First-principles data

Task: estimate the vdW-DF2 result for As2 Hf1 Pd1 Sr1 in I4̄m2.
Answer: atomic volume 25.0 Å3/atom

Task: estimate the r2SCAN+rVV10 result for Hg1 Se1 Sn1 in Cmme ((001) plane strained biaxially by +1%).
Answer: frequency of the lowest Γ-point optical mode (negative values denote imaginary frequencies) -58.43 1/cm

Task: estimate the LDA result for Ta3Mo5 in Im-3m.
Answer: near-Fermi-level density of states (DOS, window half-width ≈ 0.2 eV) 0.489 states/eV per atom, Hill shear modulus 107.7 GPa, Young's modulus E in the Hill approximation 284.7 GPa, single-crystal elastic constant C11 462.5 GPa, single-crystal elastic constant C12 168.2 GPa and single-crystal elastic constant C44 87.21 GPa

Task: estimate the HSE06 result for ordered Ga₀.₇₅Al₀.₂₅Sb in Amm2 (under uniaxial strain of +2.4% in the [001] direction, other dimensions fixed).
Answer: theoretical min. direct gap 0.680 eV, strain energy 4.466 meV/atom and σ_uniaxial (tensile > 0) 2.032 GPa

Task: estimate the PBEsol result for Ag5 Cu4 in I4/mmm.
Answer: formation energy per atom 0.10 eV per atom

Q: What does r2SCAN give for Ca1 Se3 Sn2 in Immm (+1.5% [001]/[010] shear strain) (remark: doubtful: the cell may not be fully relaxed)?
A: The theoretical Eg is 0.65 eV.

Q: What does HSE06 give for Co2 Re1 Ti3 in P4/mmm?
A: The formation energy per atom is -0.28 eV per atom.

Q: What does SevenNet-l3i5 (machine-learned potential) give for ordered Sn₀.₅Ge₀.₅Se₀.₅Te₀.₅ in Pm?
A: The atomic volume is 29.0 Å3/atom.

Q: What does PBE0-1/3 give for ordered MgS₀.₈Te₀.₂ in I4̄m2?
A: The atomic volume is 24.4 Å3/atom.

Task: estimate the r2SCAN result for Co1 Ge1 Hf1 Mn1 in F4̄3m.
Answer: me* 1.65 mₑ

Task: estimate the LDA result for O1 Sn1 in Pmn2₁.
Answer: frequency of the lowest Γ-point optical mode (negative values denote imaginary frequencies) 100.1 1/cm

Task: estimate the r2SCAN result for Br1 Cl4 I1 Na2 S1 in I4.
Answer: ρ 2.679 g/cm³, mean NN distance 2.489 angstrom, a 7.797 angstrom, unit-cell edge length c 8.701 angstrom and avg. NN distance at the Na site (12 neighbors) 3.717 angstrom